First-principles data

r²SCAN run on Ni15RhAl4 (P4/mmm) finished: average QTAIM atomic volume of Ni = 12.5 Å³, average QTAIM atomic volume of Rh = 14.2 Å³, average QTAIM atomic volume of Al = 5.0 Å³